At the PW6B95-D3(BJ)//ωB97X-D3(BJ) level, the reactant complex of the gas-phase reaction HfCpCl3 + Si(OH)(CH3)(OSiH3)2 → Hf(OSi(CH3)(OSiH3)2)CpCl2 + HCl (singlet; second reactant: a molecular model of a silanol beside a methyl; surface modeled: a low-k organosilicate) (remark: not checked against measurements) shows an enthalpy change from the free reactants at 298 K of -67.4 kJ mol⁻¹.
At the PBE0-D3(BJ)//ωB97X-D3(BJ) level, the reactant-side complex (gas-phase insertion, MoCl4 + SiF2 → Mo(SiClF2)Cl3) (spin multiplicity 3) (remark: not checked against measurements) shows an enthalpy change from the free reactants at 298 K of -26.2 kJ mol⁻¹.